Simulation summary

Calculations on AgAuSe₂ (C2/m, #12) (at the lattice parameters of AgAuS₂) with r²SCAN (remark: without LO-TO splitting) yield a highest phonon wavenumber at q = 0 (without LO–TO splitting) of 230 cm^-1. With SevenNet-l3i5 (machine-learned potential), we obtain for InCdVBr6 (P312) (on the lattice of InMnVBr6) (remark: without LO-TO splitting) a highest phonon wavenumber at q = 0 (without LO–TO splitting) of 216 cm^-1. With PET-OMAD-S (machine-learned potential), we obtain for InAl₃P₂As₂ (Cm, #8) (remark: without LO-TO splitting) a highest phonon wavenumber at q = 0 (without LO–TO splitting) of 418 cm^-1. Calculations on BiTeF (P6₃mc, #186) (biaxially strained by +2% in the (0001) plane) with HSE06 (remark: without LO-TO splitting) yield a highest phonon wavenumber at q = 0 (without LO–TO splitting) of 211 cm^-1. Calculations on BaSrPb (F4̄3m, #216) with PET-OMAD-S (machine-learned potential) (remark: without LO-TO splitting) yield a highest phonon wavenumber at q = 0 (without LO–TO splitting) of 88 cm^-1. Calculations on Y₂ZnIn (P4/mmm, #123) (+2.4% uniaxial deformation along [001], cell otherwise fixed) with MACE-MPA-0 (machine-learned potential) (remark: without LO-TO splitting) yield a highest phonon wavenumber at q = 0 (without LO–TO splitting) of 127 cm^-1. With r²SCAN, we obtain for ScAg3As2O8 (C2/m) (at 4 GPa) (remark: without LO-TO splitting) a highest phonon wavenumber at q = 0 (without LO–TO splitting) of 870 cm^-1. With HSE06, we obtain for Pt₂CoAl₃ (P4/mmm, #123) (uniaxially strained by +1.5% along [110]) (remark: without LO-TO splitting) a highest phonon wavenumber at q = 0 (without LO–TO splitting) of 383 cm^-1. Calculations on LiMgSeI (R3m, #160) with PET-OMat-S (machine-learned potential) (remark: without LO-TO splitting) yield a highest phonon wavenumber at q = 0 (without LO–TO splitting) of 362 cm^-1. With r²SCAN, we obtain for Mg₂ScTaO₆ (R3, #146) (remark: without LO-TO splitting) a highest phonon wavenumber at q = 0 (without LO–TO splitting) of 790 cm^-1. With PBEsol, we obtain for Ti₃Ru₄Pt (Pmmm, #47) (remark: without LO-TO splitting) a highest phonon wavenumber at q = 0 (without LO–TO splitting) of 286 cm^-1. With r²SCAN, we obtain for GeC (P-6m2) (-1% biaxial strain in the (0001) plane) (remark: without LO-TO splitting) a highest phonon wavenumber at q = 0 (without LO–TO splitting) of 910 cm^-1. With r²SCAN, we obtain for Sr₂Fe₃O₅ (Cmmm, #65) (at the lattice parameters of Sr₂Cu₃O₅) (remark: without LO-TO splitting) a highest phonon wavenumber at q = 0 (without LO–TO splitting) of 594 cm^-1. Calculations on Sr4Sb2O (I4mm) (-1% uniaxial strain along [001]) with r²SCAN (remark: without LO-TO splitting) yield a highest phonon wavenumber at q = 0 (without LO–TO splitting) of 297 cm^-1. With GFN1-xTB (tight binding), we obtain for Co₃Si (P6₃/mmc, #194) (uniaxially strained by -2.4% along [0001]) (remark: without LO-TO splitting) a highest phonon wavenumber at q = 0 (without LO–TO splitting) of 440 cm^-1. With PBEsol, we obtain for ordered Sc₀.₅Ga₀.₅N (Cm, #8) (remark: without LO-TO splitting) a highest phonon wavenumber at q = 0 (without LO–TO splitting) of 696 cm^-1. Calculations on La4CuIn3 (Pmm2) with PET-OMat-S (machine-learned potential) (remark: without LO-TO splitting) yield a highest phonon wavenumber at q = 0 (without LO–TO splitting) of 149 cm^-1. Calculations on Zr₃W₃Ge₂Si (P6̄2m, #189) with PBEsol (remark: without LO-TO splitting) yield a highest phonon wavenumber at q = 0 (without LO–TO splitting) of 434 cm^-1. With PET-MAD-S 1.6+D3(BJ) (machine-learned potential), we obtain for KRbMg3GeP4 (P2) (-1.2% uniaxial strain along [001]) (remark: without LO-TO splitting) a highest phonon wavenumber at q = 0 (without LO–TO splitting) of 388 cm^-1. Calculations on H₄PbNCl₃ (R3, #146) (under +2.25% shear between [11̄00] and [0001]) with PBEsol (remark: without LO-TO splitting) yield a highest phonon wavenumber at q = 0 (without LO–TO splitting) of 3285 cm^-1. With SevenNet-0 (machine-learned potential), we obtain for CuInSiTe₄ (I4̄, #82) (remark: without LO-TO splitting) a highest phonon wavenumber at q = 0 (without LO–TO splitting) of 304 cm^-1. Calculations on Mg₄AuAg₂ (R3̄m, #166) with SevenNet-0 (machine-learned potential) (remark: without LO-TO splitting) yield a highest phonon wavenumber at q = 0 (without LO–TO splitting) of 237 cm^-1. Calculations on Si₃CSn₂ (Imm2, #44) with PBEsol (remark: without LO-TO splitting) yield a highest phonon wavenumber at q = 0 (without LO–TO splitting) of 512 cm^-1. With SevenNet-l3i5 (machine-learned potential), we obtain for ordered Hf₀.₅Ti₀.₅Zn₂ (Pmmm, #47) (remark: without LO-TO splitting) a highest phonon wavenumber at q = 0 (without LO–TO splitting) of 238 cm^-1. Calculations on Sc2ZrN2 (R-3m) with r²SCAN+D3(BJ) (remark: without LO-TO splitting) yield a highest phonon wavenumber at q = 0 (without LO–TO splitting) of 519 cm^-1. With HSE06, we obtain for In₂Al₂P₃Sb (R3m, #160) (biaxially strained by +1% in the (112̄0) plane) (remark: without LO-TO splitting) a highest phonon wavenumber at q = 0 (without LO–TO splitting) of 433 cm^-1. With SevenNet-0 (machine-learned potential), we obtain for NbCo₂Cu (Fm3̄m, #225) (remark: without LO-TO splitting) a highest phonon wavenumber at q = 0 (without LO–TO splitting) of 183 cm^-1. With rVV10, we obtain for SbTeCl (C2/m, #12) (remark: without LO-TO splitting) a highest phonon wavenumber at q = 0 (without LO–TO splitting) of 175 cm^-1. With r²SCAN, we obtain for YScCu₂O₂Te₂ (P4mm, #99) (remark: without LO-TO splitting) a highest phonon wavenumber at q = 0 (without LO–TO splitting) of 504 cm^-1. Calculations on Na₄H₂O₂BrCl (Pm, #6) with r²SCAN (remark: without LO-TO splitting) yield a highest phonon wavenumber at q = 0 (without LO–TO splitting) of 3772 cm^-1. With HISS, we obtain for L12 Ni₃Al (biaxially strained by +3.6% in the (110) plane) (remark: without LO-TO splitting) a highest phonon wavenumber at q = 0 (without LO–TO splitting) of 330 cm^-1. Calculations on antiperovskite Mn4N (Pm-3m) (at 3 GPa) with HSE03 (remark: without LO-TO splitting) yield a highest phonon wavenumber at q = 0 (without LO–TO splitting) of 578 cm^-1.